First-principles data

crystal & space group & system & theory & remark & surface energy [J/m2] \\
\hline
AgCuF6 & R-3 & (11-20) surface, 13.1 Å film & HSE06 hybrid DFT & doubtful: it includes the strain energy of another functional's geometry & 0.6 \\
double perovskite LiLa$_2$NbO$_6$(010) & - & 8.6 Å film & r2SCAN meta-GGA & - & 1.1 \\
CeSF & P4/nmm & (100) surface, 13.6 Å film & DFT (PBEsol) & - & 0.8 \\
ZrNiCuAl & F-43m & (110) surface, 4.3 Å film & PET-OMat-S (machine-learned potential) & - & 1.6 \\
Nb$_2$MoZn(110) & P4/mmm, tetragonal & 4.6 Å film & optB86b-vdW & doubtful: it includes the strain energy of another functional's geometry & 2.4 \\
ZnPbF$_6$(10-10) & R-3, rhombohedral & 4.6 Å film & sX-LDA & doubtful: it includes the strain energy of another functional's geometry & 0.7 \\
V$_4$MoMn$_5$(110) & P4/mmm, tetragonal & 4.0 Å film & SevenNet-l3i5 (machine-learned potential) & - & 2.8 \\
Ta$_6$Nb(100) & C2/m, monoclinic & 5.1 Å film & SevenNet-l3i5 (machine-learned potential) & - & 2.2 \\
LaTlSeTe(11-20) & R3m, rhombohedral & 4.5 Å film & PET-MAD-S 1.6 (machine-learned potential) & - & 0.4 \\
In2Ga3N3As2 & Cm & (010) surface, 3.6 Å film & DFT (PBEsol) & - & 0.5 \\
Pb$_4$Cd$_2$Se$_5$Te(10-10) & P-3m1, trigonal & 7.4 Å film & optB88-vdW & - & 0.5 \\
CaMgAuIn & Cmc21 & (110) surface, 8.2 Å film & TM & doubtful: it includes the strain energy of another functional's geometry & 1.2 \\
HfMoAs(10-10) & P-62m, hexagonal & 18.3 Å film & WC & doubtful: it includes the strain energy of another functional's geometry & 2.3 \\
TiRuIrAl(110) & F-43m, cubic & 6.4 Å film & HSE06 hybrid DFT & doubtful: it includes the strain energy of another functional's geometry & 3.1 \\
La$_2$Pd$_2$Sn(100) & P4/mbm, tetragonal & 11.7 Å film & r2SCAN+SOC & - & 1.2 \\
VTaNbC$_3$(110) & I4mm, tetragonal & 8.7 Å film & DFT (PBEsol) & - & 1.6 \\
Pd$_2$Sn(10-10) & P-62m, hexagonal & 19.2 Å film & HSE06 hybrid DFT & doubtful: it includes the strain energy of another functional's geometry & 1.3 \\
Zr$_3$Rh$_2$AuAl$_3$(10-10) & P-62m, hexagonal & 12.5 Å film & DFT (PBEsol) & - & 2.2 \\
Ba3Ga2 & C2/c & (110) surface, 6.1 Å film & DFT (PBEsol) & - & 0.4 \\
Ag$_2$CdSiS$_3$Se(010) & Cm, monoclinic & 11.7 Å film & r2SCAN+rVV10 & - & 0.6 \\
Cu$_4$Zn$_3$Al$_2$(10-10) & P-3m1, trigonal & 14.3 Å film & PET-OMat-S (machine-learned potential) & doubtful: the cells may differ in a second way, such as a distortion that only some of them made, so their differences needn't come from the stated change & 0.9 \\
LuIrSn(10-10) & P-62m, hexagonal & 12.9 Å film & DFT (PBEsol) & - & 1.6 \\
CaBi$_2$O$_4$(001) & C2/m, monoclinic & 6.1 Å film & HSE03 & doubtful: it includes the strain energy of another functional's geometry & 0.2 \\
Co$_2$PdNi(11-20) & P-6m2, hexagonal & 5.1 Å film & SevenNet-0 (machine-learned potential) & - & 2.0 \\
DyCd$_2$(11-20) & P6/mmm, hexagonal & 9.9 Å film & DFT (PBEsol) & - & 1.1 \\
Mg$_4$Cu$_2$Zn(0001) & R-3m, rhombohedral & 14.1 Å film & r2SCAN meta-GGA & - & 0.9 \\
Ag2In & Pnma & (001) surface, 13.2 Å film & r2SCAN meta-GGA & - & 0.9 \\
Ge₆Mn₆Y & P6/mmm, no. 191 & (10-11) slab, 3.9 Å thick layer & SevenNet-l3i5 (machine-learned potential) & - & 1.3 \\
V$_3$GaC(110) & Cmcm, orthorhombic & 8.5 Å film & r2SCAN meta-GGA & - & 3.0 \\
Sr3NiAg & C2/m & (110) surface, 12.0 Å film & HSE06 hybrid DFT & doubtful: it includes the strain energy of another functional's geometry & 0.6 \\
Sc$_5$Pt$_4$Zn(101) & P4/mmm, tetragonal & 13.0 Å film & optB88-vdW & doubtful: it includes the strain energy of another functional's geometry & 2.1 \\
YCr$_6$Ge$_6$(10-11) & P6/mmm, hexagonal & 11.6 Å film & HSE06 hybrid DFT & doubtful: it includes the strain energy of another functional's geometry & 2.0 \\